DFT results

## Ca2Cu4AlSi3 (P-4m2)
r2SCAN results
width of hyperbolic range: 0.00 eV
mean interband ε2 from 800 to 2500 nm: 22

## Sc4Ni2RuIn (R-3m)
r2SCAN results
interband ε2 (3 eV): 12
interband ε2 (5 eV): 10

## thallium calcium chloride (TlCaCl3) (Cmcm)
r2SCAN + spin-orbit coupling results
r2SCAN gap with the coupling: 4.19 eV

## Ca3AuAl3Sn2 (P-62m)
r2SCAN results
permittivity at 633 nm (ε1): 4.0
permittivity at 633 nm (ε2): 31

## Ca2Pd4InAs3 (P-4m2)
r2SCAN results
mean Bader charge (Ca): 1.45 e
mean Bader charge (Pd): -0.52 e
mean Bader charge (In): 0.54 e
mean Bader charge (As): -0.45 e

## Ni3Zn (Pm-3m)
r2SCAN results
site moments (Ni): 0.54 μB

## CsLiThS3 (Cmcm)
r2SCAN+rVV10 results
electron density of states mass: 2.4 m_e
effective density of conduction states at 300 K: 9.6e+19 per cm³
distance to the next conduction band: 0.25 eV
hole mass: 2.0 m_e
hole density of states mass: 3.1 m_e
effective density of valence states at 300 K: 1.3e+20 per cm³

## C16H18 (C2/c)
r2SCAN+rVV10 results
mean Bader basin volume (C): 9.1 Å³
mean Bader basin volume (H): 6.8 Å³